First-principles data

Within r2SCAN meta-GGA, Mn diffusion along the coincidence interface of Cu(111) with bcc Ta(110) (14:10 lattice match, 10.2° rotation, strains of 3.1% and -2.7% in Ta) (remark: this method missed its lab check; an idealized interface; may depend on the cell's width) is found to have an activation energy including any defect formation (along [-101]) of 1.65 eV, an activation energy including any defect formation (along [1-21]) of 1.65 eV, an activation energy in the easiest direction minus the bulk's of -0.24 eV and an activation energy in the easiest direction minus the bulk's, plus the segregation energy of -0.34 eV. Within RPBE, nitrogen interfacial diffusion at the coincidence-lattice interface of Ru(0001) against Ti-terminated TiN(111) (16:13 coincidence cell, rotation angle 13.9°, TiN strained by 0.3% and 0.3%) (remark: the same calculation in r2SCAN missed its lab check; an idealized interface) is found to have an activation energy including any defect formation (along [2-1-10]) of 2.30 eV, an activation energy including any defect formation (along [01-10]) of 2.30 eV, an activation energy in the easiest direction minus the bulk's of 1.42 eV and an activation energy in the easiest direction minus the bulk's, plus the segregation energy of -1.35 eV. Ti diffusion along the Al Σ5(001) twist GB (fcc) was studied in r2SCAN meta-GGA (remark: this method missed its lab check), where its activation energy including any defect formation (along [-130]) equals 1.96 eV. Within RPBE, Ca diffusion along the Σ11 (113)[1-10] symmetric tilt grain boundary in fcc Rh (remark: the same calculation in r2SCAN missed its lab check) is found to have an activation energy including any defect formation (along [1-10]) of 2.44 eV, an activation energy including any defect formation (along [33-2]) of 2.89 eV, an activation energy in the easiest direction minus the bulk's of -0.47 eV and an activation energy in the easiest direction minus the bulk's, plus the segregation energy of -1.14 eV. Within RPBE, bulk diffusion of P in Ir (remark: the same calculation in r2SCAN missed its lab check) is found to have an activation energy including any defect formation of 2.06 eV. Within RPBE, Zn diffusion along the coincidence interface of Ru(0001) with O-terminated α-quartz SiO2(0001) (13:4 coincidence cell, rotation angle 13.9°, SiO2 strained by -0.9% and -0.9%) (remark: the same calculation in r2SCAN missed its lab check; an idealized interface; metastable, as the host can rebuild around the defect) is found to have an activation energy including any defect formation (along [2-1-10]) of 1.26 eV, an activation energy including any defect formation (along [01-10]) of 1.26 eV, an activation energy in the easiest direction minus the bulk's of -3.14 eV and an activation energy in the easiest direction minus the bulk's, plus the segregation energy of -4.27 eV. Within DFT (PBEsol), N diffusion along the coincidence interface of Ir(111) with Si-terminated 3C-SiC(111) (matched at 4:3 surface cells, rotated by 30°, SiC strained by 1.9% and 1.9%) (remark: the same calculation in r2SCAN missed its lab check; an idealized interface) is found to have an activation energy including any defect formation (along [-101]) of 1.83 eV, an activation energy including any defect formation (along [1-21]) of 1.83 eV, an activation energy in the easiest direction minus the bulk's of -0.27 eV and an activation energy in the easiest direction minus the bulk's, plus the segregation energy of -2.01 eV. Within DFT (PBEsol), oxygen grain boundary diffusion in fcc copper at the Σ9 (114)[1-10] symmetric tilt GB (remark: the same calculation in r2SCAN missed its lab check) is found to have an activation energy including any defect formation (along [1-10]) of 0.46 eV, an activation energy including any defect formation (along [22-1]) of 1.08 eV, an activation energy in the easiest direction minus the bulk's of -0.12 eV and an activation energy in the easiest direction minus the bulk's, plus the segregation energy of -0.82 eV. Ag diffusion along the (10-11)[1-210] symmetric tilt grain boundary in hcp Ru was studied in r2SCAN meta-GGA (remark: this method missed its lab check), where its activation energy including any defect formation (along [1-210]) equals 3.64 eV, its activation energy including any defect formation (along [10-1-2]) equals 4.25 eV, its activation energy in the easiest direction minus the bulk's equals -1.16 eV and its activation energy in the easiest direction minus the bulk's, plus the segregation energy equals -1.47 eV. Within DFT (PBEsol), O diffusion along the Σ5 (001) twist grain boundary in bcc Mo (remark: the same calculation in r2SCAN missed its lab check) is found to have an activation energy including any defect formation (along [310]) of 1.02 eV and an activation energy including any defect formation (along [-130]) of 1.02 eV. Al diffusion along the coincidence interface of Ru(0001) with Si-terminated 3C-SiC(111) (matched at 4:3 surface cells, rotated by 30°, SiC strained by 1.4% and 1.4%) was studied in DFT (PBEsol) (remark: the same calculation in r2SCAN missed its lab check; an idealized interface), where its activation energy including any defect formation (along [2-1-10]) equals 3.88 eV and its activation energy including any defect formation (along [01-10]) equals 3.88 eV. Within RPBE, carbon interfacial diffusion at the coincidence-lattice interface of Mo(110) against Ti-terminated TiN(111) (14:13 coincidence cell, rotation angle 0.8°, TiN strained by 0.2% and -2.7%) (remark: the same calculation in r2SCAN missed its lab check; an idealized interface) is found to have an activation energy including any defect formation (along [-111]) of 2.25 eV, an activation energy including any defect formation (along [1-12]) of 2.25 eV, an activation energy in the easiest direction minus the bulk's of 1.00 eV and an activation energy in the easiest direction minus the bulk's, plus the segregation energy of -1.06 eV.